Calculated properties

The (011) surface of Ba2P2TeO9 (P-1) (ending in O over O and Te, from the bulk band edges) was studied in r²SCAN, where its ionization potential equals 6.62 eV. The (132) face of copper tin oxide Cu2SnO3 (Imm2, no. 44) (outermost layer O (out of SnO2), subsurface Cu) was studied in r²SCAN, where its work function equals 5.73 eV. tetragonal Ge3Ru2(102) (outermost layer a half-occupied layer of Ge, subsurface Ge and Ge, from the bulk band edges) was studied in r²SCAN, where its ionization potential equals 4.38 eV. Hole self-trapping in MoO6TeZn (P21212, no. 18) was studied in r2SCAN+rVV10, where its trapping energy equals 0.52 eV, its level above valence band equals 1.37 eV, its distortion energy equals 0.85 eV and its hopping barrier equals 0.15 eV. A random solid solution of Ag0.333Cu2.667AsS4 (Pmn21, no. 31) was studied in HSE06, where its calculated gap bowing equals 0.62 eV. Within r2SCAN+rVV10 with HSE06 band edges, a cerium-for-magnesium substitution in wurtzite magnesium selenide (in the growth regime where the defect forms most readily) (remark: further charges may be stable) is found to have a formation energy with Fermi level at valence band top (charge +2) of -1.45 eV, a formation energy with Fermi level at valence band top (charge +1) of -1.19 eV and a formation energy with Fermi level at valence band top (charge 0) of 2.15 eV. Within HSE06, a magnesium-for-sodium substitution in sodium palladium oxide Na2PdO2 (Immm, no. 71) (remark: further charges may be stable) is found to have a transition level above valence band (+1/0) of 2.26 eV and a transition level below conduction band (+1/0) of 0.84 eV. A nitrogen-for-oxygen substitution next to a lanthanum-for-zirconium substitution in monoclinic zirconia (P21/c, no. 14) was studied in r²SCAN (remark: the host may rearrange around La_Zr–N_O(+5); La_Zr–N_O(+5) may not be converged; the host may rearrange around La_Zr–N_O(+4)), where its transition level above valence band (+5/+4) equals -0.07 eV. Within r²SCAN, a dilute Sr dopant in L10 CoPt (P4/mmm, no. 123) (remark: it replaces Co; with a chemical potential of -0.1 eV for the replaced atom) is found to have a heat of solution from its element of 1.33 eV. aluminum antimonate(110) (I41md, no. 109) (outermost layer 2 O, subsurface AlSb, from the bulk band edges) was studied in HSE06, where its ionization potential equals 9.30 eV. calcium magnesium metasilicate (C2/c, no. 15) was studied in r2SCAN with HSE06 band edges (remark: only lower bounds), where its p type limit above valence band equals 1.55 eV and its n type limit below conduction band equals 0.95 eV. The (0001) face of molysite (ferric chloride) (outermost layer 3 Cl, subsurface 2 Fe, from the bulk band edges) was studied in r2SCAN+U+rVV10, where its electron affinity equals 5.87 eV. The (010) face of dysprosium manganese oxide DyMn2O5 (Pbam, no. 55) (outermost layer Dy, subsurface 2 O, from the bulk band edges) was studied in r2SCAN+U (remark: 4f levels left out), where its ionization potential equals 4.56 eV. Within r2SCAN+rVV10, the (110) face of La2Bi intermetallic (I4/mmm, no. 139) (outermost layer La, subsurface LaBi) is found to have a work function of 2.94 eV. Within r2SCAN with HSE06 band edges, interstitial Te in SrGeTeO6 (P312) (in the growth that favours it most) (remark: further charges may be stable) is found to have a formation energy with Fermi level at valence band top (charge +4) of -5.75 eV, a formation energy with Fermi level at valence band top (charge +3) of -3.73 eV, a formation energy with Fermi level at valence band top (charge +2) of -1.49 eV, a formation energy with Fermi level at valence band top (charge +1) of 1.59 eV and a formation energy with Fermi level at valence band top (charge 0) of 5.32 eV. The (001) face of niobium iron phosphide Nb4FeP (P4/mcc, no. 124) (outermost layer FeP, subsurface 4 Nb and, on the other side, outermost layer 4 Nb, subsurface FeP) was studied in r²SCAN, where its mean surface energy equals 2.30 J/m² and its mean tensile surface stress averaged over directions equals 2.1 N/m. The (010) face of cobalt silicide Co5Si (Pmmn, no. 59) (outermost layer a half-occupied layer of CoSi, subsurface 2 Co) was studied in r²SCAN, where its work function equals 4.74 eV. Within HSE06, the (100) surface of YAlO3 (Pnma) (ending in 2 O over Y, from the bulk band edges) is found to have an electron affinity of 0.42 eV. Within r2SCAN with HSE06 band edges, interstitial hydrogen in kyawthuite (bismuth antimonate) (in the growth regime where the defect forms most readily) is found to have a formation energy with Fermi level in mid gap of -0.03 eV. Within r2SCAN with HSE06 band edges, interstitial H in Ba2ZnSi2O7 (C2/c) (in the growth that favours it most) is found to have a formation energy with Fermi level at valence band top (charge +1) of -1.81 eV and a formation energy with Fermi level at valence band top (charge -1) of 6.10 eV. Within r2SCAN with HSE06 band edges, a fluorine-for-tellurium substitution in arsenopyrite-type RuSbTe (P21/c, no. 14) (in the growth regime where the defect forms most readily) (remark: further charges may be stable) is found to have a formation energy with Fermi level in mid gap of 2.52 eV. Within r²SCAN, a dilute Ge dopant in magnesium cobalt iridium boride Mg2CoIr5B2 (P4/mbm, no. 127) (remark: it replaces Co) is found to have a heat of solution at saturation of -0.07 eV and a change of volume of 0.3 Å³ per solute atom. Within r²SCAN, the (010) surface of γ-CuMoO4 (P-1) (ending in O over O, Cu, MoO and O) is found to have an outer atoms move out from slab middle (O) of -0.10 Å. In on Hf's site next to Lu on Hf's site in monoclinic HfO2 (P21/c) was studied in HSE06 (remark: the host may rearrange around In_Hf–Lu_Hf(0)), where its transition level above valence band (0/-2) equals 1.26 eV and its transition level below conduction band (0/-2) equals 4.42 eV.